Calculated properties

gas-phase ion-pair formation e⁻ + HfMe(NMe2) → HfMe⁻ + NMe2⁺ (rearranged) + e⁻ by CCSD(T)//ωB97X-D3(BJ) (remark: not checked against measurements; the spin-orbit correction may lower a closed shell slightly too much) → 0 K thermochemical threshold energy 9.72 eV
bixbyite In2O3 (Ia-3), Mg-N pair (MgIn–NO), S = 1/2 center of charge +1 and roughly C1 symmetry, on the In site coordinated by 6 O at 2.19 Å on average by PBEsol on HSE06 geometries → total spin-up minus spin-down population of the In atoms 0.01 electrons, total spin-up minus spin-down population of the Mg atoms 0.01 electrons, total spin-up minus spin-down population of the N atoms 0.61 electrons, total spin-up minus spin-down population of the O atoms 0.36 electrons
S on N's site with added H near the interface of SiO2 on the polar faces of GaN, 3.9 Å deep in GaN, interface 1, Ga-face (0001) GaN/SiO2 by r²SCAN (remark: one site in one model; not checked against measurements) → defect passivation energy with a reservoir of H2 molecules and a mid-gap Fermi level in GaN (negative for an exothermic reaction) 1.14 eV
amorphous In-Ga-Zn oxide (In:Ga:Zn = 3:1:2), In atom (bonded to 6 O; 3.85 Å from the defect) at an O vacancy holding one H (charge -1; as H on metal; the missing O was bonded to 1 In and 3 Zn; nearest metals Zn at 1.7 Å, Zn at 1.9 Å, In at 2.0 Å, Zn at 2.1 Å and Zn at 3.3 Å) by HSE06 on r²SCAN geometries (remark: such values missed their lab check, which had only other elements; a learned potential made the glass; it may ionize in a larger cell; metals trap two of the electrons, and in HSE06 such forms are almost never as stable as charge +1) → ¹¹⁵In quadrupolar coupling constant C_Q 186 MHz
AlH2Cl adsorbed on Al/Cu-terminated η2-CuAl(001) (axes b < c < a) by detailed balance with unit sticking on RPBE//rev-vdW-DF2 (remark: the same calculation in rev-vdW-DF2 missed its lab check on binding energies) → lg(k_des/s⁻¹) at T = 200 °C 0.4, lg(k_des/s⁻¹) at T = 300 °C 3.2, lg(k_des/s⁻¹) at T = 400 °C 5.2
stibnite (Sb2S3), Cl incorporated on the S sublattice (ClS), Wyckoff position 4c, coordinated by 3 Sb at an average distance of 2.75 Å by r²SCAN+rVV10 with HSE06 band edges (remark: this method missed its lab check) → most positive stable charge 1 e, lowest stable charge state -1 e
NH2OH binding to [Ti(H2O)6]³⁺ in water (giving [Ti(NH2OH)(H2O)5]³⁺ + H2O), ligand, in any protonation state: hydroxylamine by ωB97M-V/SMD//B3LYP-D4 with 12 explicit outer waters (remark: this method missed its lab check; the method's mean absolute error on like measurements is 2.5 log units) → log10 of the association constant at 25 °C 3.7, standard molar Gibbs energy of reaction at 25 °C -21.3 kJ mol⁻¹
homogeneous gas reaction in which Mo(C6H6)(CO)2 oxidatively adds CH3CH2I to afford Mo(C2H5)(C6H6)I(CO)2 by ωB97X-D3(BJ) → Hirshfeld partial charge on the Mo atom of the first reactant 0.32 e, r(C-I) for the reacting bond of reactant 2 2.13 angstrom, C–I Mayer bond order in the second reactant (reacting bond) 1.03, reaction-site C charge in the second reactant from Hirshfeld population analysis -0.08 e
monoclinic ZrO2 (P21/c), Se on O's site, on the O site with 3 Zr neighbours at a mean 2.09 Å, net spin 1 μB at charge +3 and 0 μB at charge +2 by r²SCAN (remark: it has rearranged away from the named sites; one charge is never the lowest (negative U); such barriers missed their lab check, and real ones can be far lower) → classical e⁻ capture barrier (CCD curve crossing, q_initial = +3) 1.73 eV, Marcus barrier for electron capture in charge state +3 1.89 eV
hexagonal La2O3, Hf-O pair (Hf_La–O_i), charge +1, at a 6-fold site of O, C1 symmetry, local vibrational mode: the only one found about its light atoms, mainly a stretch of O-O by r²SCAN → fraction of the mode's kinetic energy localized on the defect's O atom 0.52, mode kinetic energy fraction on O at 1.46 Å from the defect's O 0.48, angle between the c axis and the displacement of the defect O atom 54 deg
alpha-Al2O3, Ag interstitial (Ag_i), charge +2, spin 1/2, about Ci symmetry, nucleus: O with 4 Al at 1.85 to 1.98 Å, 4.63 Å from the atom with the most spin, mean of 2 alike by HSE → a_iso(¹⁷O) -2.13 MHz, A_dip(¹⁷O) (A∥ = A_iso + 2A_dip) -1.10 MHz, ¹⁷O nuclear quadrupole coupling e²Qq/h 2.39 MHz, asymmetry parameter of the electric-field-gradient (EFG) tensor 0.57, net spin within the atom's Voronoi cell 0.006 electrons, l = 1 component of the spin population in the atom's PAW sphere 0.005 electrons
amorphous indium gallium zinc oxide with an atomic ratio of In:Ga:Zn = 3:2:1, O atom (bonded to 1 In, 2 Ga and 1 Zn; 2.44 Å from the defect) at interstitial H (charge -1; as a hydroxyl; nearest metals Ga at 2.4 Å, In at 2.8 Å, Zn at 2.9 Å, Zn at 3.0 Å and Ga at 3.6 Å) by r²SCAN (remark: not checked against measurements; a learned potential made the glass; it may ionize in a larger cell; metals trap two of the electrons, and in HSE06 such forms are almost never as stable as charge +1; includes a lasting rearrangement of the glass; without the cell's charged background, about 0.2 eV higher per unit of positive charge; with the core hole its sign may differ) → ΔE_B(O 1s, initial state) with respect to the pristine-film O average 0.39 eV, ΔE_B(O 1s, initial state) with respect to the same site in the defect-free cell 0.47 eV
InP, N-H pair (N_P–H_i), charge 0, spin 1/2, about C3v symmetry, nucleus: H with 1 N at 1.03 Å, part of the defect, 2.32 Å from the atom with the most spin by HSE → isotropic ¹H HFCC a_iso -25.6 MHz, ¹H anisotropic hyperfine constant b (A∥ = a + 2b) 19.4 MHz, net spin within the atom's Voronoi cell 0.215 electrons, spin-up minus spin-down s occupation in the atom's PAW sphere -0.005 electrons, l = 1 component of the spin population in the atom's PAW sphere 0.013 electrons
In0.5Ga0.5As(110) (clean surface), surface In atom (bonded to 3 As, and to Cl of the adsorbate; 0.5 Å below the adsorbate-free surface's top heavy atom) beside intact adsorbed MoO2Cl2, θ = 0.69 nm⁻² by PBEsol ΔSCF on r²SCAN+rVV10 geometries (remark: its lab check passed, but had no case like this; the alloy is an ordered stand-in) → binding energy offset of the indium 3d5/2 photoemission peak from the substrate's own peak 0.16 eV
amorphous indium gallium zinc oxide with an atomic ratio of In:Ga:Zn = 2:3:1, O atom (bonded to 2 In and 2 Ga; to 1 In and 2 Ga without the defect; 3.02 Å from the defect) at an O vacancy (charge +2; the missing O was bonded to 1 In and 2 Ga; nearest metals Ga at 1.9 Å, Ga at 2.3 Å, In at 2.5 Å, In at 3.0 Å and Ga at 3.2 Å) by r²SCAN (remark: not checked against measurements; a learned potential made the glass; without the cell's charged background, about 0.2 eV higher per unit of positive charge; with the core hole its sign may differ) → ΔE_B(O 1s, initial state) with respect to the pristine-film O average 0.74 eV, ΔE_B(O 1s, initial state) with respect to the same site in the defect-free cell 0.37 eV
β-Ga2O3 (C2/m), Ca on Ga's site next to Zr on Ga's site, charge +1, spin 1/2, on the Ga site with 6 O at a mean 2.00 Å and the Ga site with 6 O at a mean 2.00 Å, about C1 symmetry, nucleus: O with 3 Ga at 1.84 to 1.97 Å, 2.77 Å from the atom with the most spin by r²SCAN on HSE06 geometries (remark: in a test radical the isotropic part was over 25% off the all-electron value) → a_iso(¹⁷O) -20.1 MHz, A_dip(¹⁷O) (A∥ = A_iso + 2A_dip) -17.6 MHz
wurtzite ZnO (P63mc), Ga on Zn's site next to a vacancy of Zn, net spin 2 μB at charge +1 and 1 μB at charge 0 by HSE → trap level E_t − E_v (+/0) 0.44 eV, trap depth E_c − E_t (+/0) 2.10 eV
wurtzite BeO, B incorporated on the Be sublattice (BBe), charge -3, atom: Be with 3 O at 1.62 to 1.70 Å, 1 B at 1.77 Å and 2 Be at 2.12 to 2.28 Å, 1.8 Å from the defect by HSE06 ΔSCF on r²SCAN geometries (remark: such values missed their lab check, which had only other elements) → ΔBE(Be 1s) vs. defect-free bulk -3.10 eV
MgO, B-Sc pair (BMg–ScMg), charge -1, spin 1/2, about Cs symmetry, nucleus: Sc with 6 O at 2.05 to 2.41 Å and 1 B at 2.38 Å, part of the defect, 2.38 Å from the atom with the most spin by PBEsol on HSE06 geometries (remark: transition-metal guests' couplings missed their lab check) → ⁴⁵Sc isotropic hfc constant -17.3 MHz, (A_∥ − a_iso)/2 for the ⁴⁵Sc nucleus 10.1 MHz
thermal ALD process for Mo2N with a MoI4 dose, then a N2H4 dose, on Mo/N-terminated β-Mo2N(001), doses: 10 Pa for 2 s then 100 Pa for 10 s, with 5 s purges by a mean-field microkinetic model on optB88-vdW//rev-vdW-DF2 (worse than guessing on published processes) (remark: this model missed its lab check; the model lacks some of a nitride's states, so a lack of growth may be false; growth from the precursor alone may be false; saturation is unsure, as dense layers rebuild the surface; no growth of Mo2N; that may be false, as this functional puts deposition too far uphill) → net Mo deposition per ALD cycle at 100 °C 0.00 atoms/nm², net N deposition per ALD cycle at 100 °C 0.00 atoms/nm², net Mo deposition per ALD cycle at 200 °C 0.056 atoms/nm², net N deposition per ALD cycle at 200 °C 0.056 atoms/nm²
cubic Al2Au (Fm-3m), one Br atom captured by the Al monovacancy, bromine with 4 Au and 6 Al in its coordination shell by r²SCAN (remark: rough, from a coarse k-mesh) → trace of the relaxation volume tensor 11.8 Å^3
silanol-terminated SiO2 (α-cristobalite, (101) face) with 4.9 single ≡Si–OH sites per nm², Cl atom (in Cl3HOV; bonded to V; accepting 2 H bonds from O) of the adsorbed product of the step O-H* + VOCl3 → O-VCl3(OH)*, θ = 0.61 nm⁻² by PBEsol ΔSCF on r²SCAN+rVV10 geometries (remark: not checked against measurements; the product may have lower forms) → Cl 2p3/2 XPS chemical shift referenced to the Cl atom bonded to V in the free VOCl3 molecule -2.35 eV
[MoO2(C6H4O2)(C6H5O2)(H2O)]- in aqueous media, distorted octahedral, singlet, ligand bound by 3 phenolic O, protonated at phenolic O; ligand, in any protonation state: catecholate by ωB97M-V/SMD//B3LYP-D4 with no outer waters → lowest Wiberg bond order from Mo to the ligand's phenolic O 0.40, highest Wiberg bond order from Mo to the ligand's phenolic O 0.68, lowest molybdenum–oxido Wiberg bond order 1.65, highest Wiberg bond index between molybdenum and an oxo oxygen 1.68, Mo–OH2 Wiberg bond index 0.14
O vacancy with 2 N in place of 2 O beside it near the interface of orthorhombic Hf0.5Zr0.5O2(100) on amorphous SiO2, depth into orthorhombic Hf0.5Zr0.5O2 from interface 1: 0.3 Å by HISS (remark: one site in one model; a metastable level in HSE06; a nearby site is lower; a lower state of another sort isn't counted; includes a wider rearrangement of the stack; the same calculation in HSE06 missed its lab check) → (+4/+3) charge transition level above the VBM of orthorhombic Hf0.5Zr0.5O2 1.30 eV
aqueous cleavage of the Si-Sb bond of SiH2(OH)-SbH2 (a cluster model of antimony-doped silicon) by water (helped by NH3), extra explicit waters: 3, etchant: 1 M, mechanism: direct (no adduct), path: alternative to the lowest found by PBE0-D3(BJ)/SMD//B3LYP-D4 (remark: this method missed its lab check) → maximum Gibbs energy rise from the reactants or any minimum to a later transition state at 25 °C 59.7 kJ mol⁻¹
hexagonal NbSi2 (P6222), solute Sn atoms, chemical potentials bounded by the elemental phases or spontaneous vacancy formation, competing compounds not considered by optB86b-vdW on r²SCAN geometries (remark: the same calculation in r2SCAN missed its lab check) → Q (V_Si mechanism, equilibrium, Nb-rich, from the most stable site) 2.14 eV, activation energy for Si-vacancy-mediated diffusion at equilibrium under Si-rich conditions, referenced to the most stable site 2.94 eV
amorphous In-Ga-Zn oxide (In:Ga:Zn = 4:1:1), H atom (neighbours Ga at 1.72 Å (which has 2 O), In at 2.07 Å (5 O), In at 2.34 Å (5 O); nearest O at 2.58 and 2.86 Å) at an O vacancy holding one H (charge 0; as H on metal; the missing O was bonded to 3 In; nearest metals Ga at 2.0 Å, In at 2.3 Å, In at 2.3 Å, In at 2.6 Å and In at 3.7 Å) by HSE06 on r²SCAN geometries (remark: a learned potential made the glass; the structure isn't a minimum in HSE06; it may ionize in a larger cell; this form is never the stable one in HSE06) → s-like net spin within the atom's PAW radius 0.023 electrons
an extra Mo atom in amorphous MgAl2O4, Fermi level at mid-gap by HSE06 on r²SCAN geometries (remark: not checked against measurements; a learned potential made the glass; a higher charge may be more stable) → thermodynamically stable charge state 3 e
amorphous Ga-Zn oxide (Ga:Zn = 1:2), O atom (bonded to 1 Ga and 2 Zn at 1.87 to 1.92 Å), defect-free, quenched sample 5 by r²SCAN with semicore states (remark: such values missed their lab check; a learned potential made the glass) → C_Q (e²qQ/h) of ¹⁷O 4.68 MHz
the aqueous reaction HOCl + SiH2(GeH3)2 → HCl + SiH(OH)(GeH3)2, undissociated molecules at 1 mol/L in pure water, no explicit solvent by PBE0-D3(BJ)/SMD//B3LYP-D4 (remark: checked against only a few measurements) → ΔG_rxn at 25 °C -311.9 kJ mol⁻¹
amorphous In-Ga-O with In:Ga = 3:1, O atom (bonded to 3 In and 1 Ga; 3.99 Å from the defect) at interstitial H (charge +1; as a hydroxyl; nearest metals Ga at 2.2 Å, In at 2.6 Å, In at 2.6 Å, In at 2.7 Å and In at 2.7 Å) by LAK on r²SCAN geometries (remark: such values missed their lab check; a learned potential made the glass) → C_Q (e²qQ/h) of ¹⁷O 2.46 MHz
gaseous CoCp(CO)(SMe2)⁻, doublet, in loosely held pieces, anion of: carbonyl(cyclopentadienyl)(dimethyl sulfide)cobalt by ωB97X-D3(BJ) → stockholder (Hirshfeld) charge on Co -0.07 e, Co Hirshfeld spin population 1.31